Computed values

crystal & symmetry & system & functional & bulk modulus [GPa] & experiment \\
\hline
Pt6RhIr & P-6m2 & - & PET-OMAD-S (machine-learned potential) & 284 & - \\
LiNiO2 (lithium nickel oxide) & P4/mmm & - & CHGNet 0.3.0 (machine-learned potential) & 115 & - \\
Pd (palladium) & - & - & optB88-vdW & 168 & bulk modulus = 187 GPa (fcc, 298 K, annealed) \\
PdPtFeMn & Pmmm & - & SevenNet-l3i5 (machine-learned potential) & 138 & - \\
SrBaAsI & R3m & - & PET-OMAD-S (machine-learned potential) & 25 & - \\
AlN & P63/mmc & started as NiAs type & DFT-PBEsol & 252 & AlN (wurtzite, P63mc): bulk modulus = 210 GPa (derived from measured elastic constants) \\
Zn2CdMg2S5 & Imm2 & - & DFT-PBEsol & 66 & - \\
WRu2 & P-3m1 & - & DFT (r2SCAN) & 308 & - \\
LiPtMg2 & P6_3/mmc & - & PET-OMAD-S (machine-learned potential) & 64 & - \\
PbMgS2 & Pmmn & - & DFT-PBEsol & 65 & - \\
Ni3PtRu3Ge4 & P3m1 & - & MACE-MPA-0 (machine-learned potential) & 195 & - \\
Al4TeSe2S & P3m1 & - & PBE+D3(BJ) & 30 & - \\